formula; space group; functional; result
YAg5; F-43m; r²SCAN; "interband contribution to ε2 at 3 eV 7.0; interband contribution to ε2 at 5 eV 4.0"
FeIr3Al4; I4/mmm; r²SCAN; "interband contribution to ε2 at 0.5 eV 14; interband contribution to ε2 at 0.75 eV 7.4; interband contribution to ε2 at 1 eV 7.3; interband contribution to ε2 at 1.25 eV 8.8; interband contribution to ε2 at 1.5 eV 12; interband contribution to ε2 at 2 eV 14"
ScCuIn; Pmma; r²SCAN; "interband contribution to ε2 at 0.5 eV 41; interband contribution to ε2 at 0.75 eV 43; interband contribution to ε2 at 1 eV 50; interband contribution to ε2 at 1.25 eV 32; interband contribution to ε2 at 1.5 eV 28; interband contribution to ε2 at 2 eV 20"
Ca2AuSn3; Fmmm; r²SCAN; "interband contribution to ε2 at 3 eV 15; interband contribution to ε2 at 5 eV 6.1"
Ti3CuZn2; P4/mmm; r²SCAN; "interband contribution to ε2 at 0.5 eV 56; interband contribution to ε2 at 0.75 eV 35; interband contribution to ε2 at 1 eV 22; interband contribution to ε2 at 1.25 eV 18; interband contribution to ε2 at 1.5 eV 19; interband contribution to ε2 at 2 eV 16"
SrMg4Ag; Pmma; r²SCAN; "interband contribution to ε2 at 0.5 eV 87; interband contribution to ε2 at 0.75 eV 47; interband contribution to ε2 at 1 eV 27; interband contribution to ε2 at 1.25 eV 21; interband contribution to ε2 at 1.5 eV 21; interband contribution to ε2 at 2 eV 17"
SrAu2Zn; R-3m; r²SCAN; "interband contribution to ε2 at 3 eV 4.0; interband contribution to ε2 at 5 eV 4.6"
Zr2SbSe2; R-3m; r2SCAN+rVV10; "interband contribution to ε2 at 3 eV 7.9; interband contribution to ε2 at 5 eV 7.9"